Calculated properties

Within r2SCAN+rVV10, the reaction Si-OH + H2S → Si-SH + H2O of one molecule with one Si-OH bond in OH-containing amorphous SiO2 (OH/Si molar ratio 1/6, cell composition Si36O75H6) (at one 1.62 Å bond picked as typical, with the attacked Si bonded to 4 O, and the leaving O to 1 H and 1 Si at an angle of 114° to the bond, at the transition state) (remark: the glass is a bond-switching model; the highest of 2 saddles) is found to have an attacked-Si Bader charge of 3.09 e, a leaving O Bader charge of -1.29 e, a Bader charge q of the S from the incoming molecule of -0.58 e and a QTAIM charge of the transferred H atom of 0.62 e.